Computed values

r²SCAN+rVV10 gives the (11-20) surface of Bi3ScS6 [R-3] a specific surface energy of 0.4 J/m2.
r²SCAN+rVV10 gives monoclinic CaYSi2Te6(111) surface [P21] (remark: perhaps lowered by a distortion) a specific surface energy of 0.4 J/m2.
r²SCAN predicts that orthorhombic Y3Ni2RhSb3(100) surface [Imm2] (spin-paired calculation) has a specific surface energy of 1.3 J/m2.
r²SCAN predicts that a (10-2) slab of monoclinic Na6(BO4)(BO3) [Pc] has a specific surface energy of 0.4 J/m2.